Calculated properties

VAgGa in P4/nmm was studied in PET-MAD-S 1.6 (machine-learned potential), where its bulk modulus equals 113 GPa.
orthorhombic TaV2C (tantalum vanadium carbide) in Cmcm, No. 63 was studied in SevenNet-l3i5 (machine-learned potential), where its bulk modulus equals 238 GPa.
tetragonal Ca2YCu3 intermetallic in P4/mmm, No. 123 was studied in PET-MAD-S 1.6 (machine-learned potential), where its bulk modulus equals 48 GPa.
Within PET-MAD-S 1.6 (machine-learned potential), Li3Rh6Si2Ge in Immm is found to have a bulk modulus of 178 GPa.
hexagonal SrNiP (strontium nickel phosphide) in P-6m2, No. 187 was studied in MACE-MPA-0 (machine-learned potential), where its bulk modulus equals 72 GPa.
SnSi4Ge2C in Cm was studied in DFT (PBEsol), where its bulk modulus equals 90 GPa.
Within WC, hexagonal BaSrMg4Ag6 intermetallic in P6/mmm, No. 191 is found to have a bulk modulus of 53 GPa.
Within DFT (PBEsol), Mg2LaYPd2Si4 in C222 is found to have a bulk modulus of 105 GPa.
rhombohedral Hg2Zn3S3Te2 in R3m, No. 160 was studied in DFT (PBEsol), where its bulk modulus equals 56 GPa.
trigonal TeAsBr in P3m1, No. 156 was studied in rev-vdW-DF2, where its bulk modulus equals 29 GPa.
Within DFT (PBEsol), tetragonal niobium digermanide in I4/mmm, No. 139 is found to have a bulk modulus of 156 GPa.
TaNb3Ru6 in Amm2 was studied in DFT (PBEsol), where its bulk modulus equals 249 GPa.